Q: What does HSE06 + spin-orbit coupling give for electrons in Cd3O2S in Cc?
A: The S (900 K, doping 1e+18 cm⁻³) is -403 μV/K, the S (900 K, doping 1e+19 cm⁻³) is -215 μV/K and the S (900 K, doping 1e+20 cm⁻³) is -78 μV/K.

Task: estimate the r2SCAN + spin-orbit coupling result for electrons in monoclinic Ba3Al2P4 in C2/c.
Answer: S (600 K, doping 1e+18 cm⁻³) -650 μV/K, S (600 K, doping 1e+19 cm⁻³) -452 μV/K, S (600 K, doping 1e+20 cm⁻³) -258 μV/K and S (600 K, doping 1e+21 cm⁻³) -90 μV/K

Task: estimate the r2SCAN+rVV10 and r2SCAN result for trigonal GaSiAsTe in P3m1.
Answer: ν of the strongest IR band 340 cm^-1, IIR of the strongest band 188 km/mol, total infrared absorption intensity 380 km/mol and wavenumber of the highest-lying longitudinal polar phonon 437 cm^-1

Task: estimate the r2SCAN+rVV10 result for ScAsS3 in Pnma (remark: without LO-TO splitting).
Answer: top zone-centre optical mode 388 cm^-1

Task: estimate the r²SCAN result for orthorhombic LiNd2HO3 in Immm.
Answer: ⟨ħω_LO⟩ 68 meV

Task: estimate the r²SCAN result for orthorhombic AgTaS3 in Cmcm.
Answer: phonon free energy Fph(50 K) 39 meV atom⁻¹, phonon free energy Fph(100 K) 35 meV atom⁻¹, phonon free energy Fph(200 K) 17 meV atom⁻¹, phonon free energy Fph(298 K) -10 meV atom⁻¹, phonon free energy Fph(600 K) -136 meV atom⁻¹ and phonon free energy Fph(1000 K) -360 meV atom⁻¹

Q: What does r2SCAN+rVV10 give for rhombohedral Cs3Ac3ThSe8 in R-3m (at 600 K)?
A: The lattice thermal conductivity κL of an individual 100 nm crystallite along the a axis is 0.64 W m⁻¹ K⁻¹, the lattice thermal conductivity along the b axis within a single 100 nm grain is 0.64 W m⁻¹ K⁻¹ and the intragrain lattice thermal conductivity along c for a grain size of 100 nm is 0.37 W m⁻¹ K⁻¹.

Q: What does r²SCAN give for LiLaO2 in P21/c?
A: The volume per atom is 13.1 Å^3/atom.